[DFT (PBEsol)] NaLi2H3 (P-3m1), (10-10) surface, 10.5 Å film: distance between the film's outermost nuclei = 9.702 Å, shortest distance between two atoms = 1.778 Å
[r2SCAN meta-GGA] Ga2Li3 (No. 166), (0001) face, 18.4-Å-thick slab: distance between the film's outermost nuclei = 17.04 Å
[DFT (PBEsol)] MgSr2H6 (No. 164), (10-10) face, 4.7-Å-thick slab: distance between the film's outermost nuclei = 3.388 Å, shortest distance between two atoms = 1.955 Å
[DFT (PBEsol)] VTaH (No. 8), (010) face, 4.8-Å-thick slab: distance between the film's outermost nuclei = 3.720 Å, shortest distance between two atoms = 1.744 Å
[DFT-LDA] WN (No. 186), (10-10) face, 10.0-Å-thick slab: distance between the film's outermost nuclei = 8.596 Å
[DFT (PBEsol)] GaKF4 (No. 119), (100) face, 7.4-Å-thick slab: distance between the film's outermost nuclei = 6.397 Å
[DFT (PBEsol)] Au (No. 139), (001) face, 5.7-Å-thick slab: distance between the film's outermost nuclei = 4.124 Å
[DFT (PBEsol)] Li4RhH4 (I4/m), (001) surface, 6.1 Å film: distance between the film's outermost nuclei = 4.053 Å, shortest distance between two atoms = 1.695 Å
[DFT (PBEsol)] α-HGaO2 (Pnma), (010) surface, 7.4 Å film: distance between the film's outermost nuclei = 6.401 Å, shortest distance between two atoms = 1.018 Å
[DFT (PBE)] AlPO4 (No. 4), (001) face, 9.0-Å-thick slab (remark: doubtful): distance between the film's outermost nuclei = 7.306 Å
[r2SCAN meta-GGA] HPbOBr (Pnma), (100) surface, 7.3 Å film: distance between the film's outermost nuclei = 6.200 Å, shortest distance between two atoms = 0.968 Å
[DFT (PBE)] NaRbHI (No. 99), (110) face, 6.1-Å-thick slab: distance between the film's outermost nuclei = 3.640 Å, shortest distance between two atoms = 2.132 Å